DFT results

According to GGA-PBEsol, In3Ag5O4 (C2/m) has a mean bond length between the Ag site and its 2 nearest neighbours of 2.077 angstrom.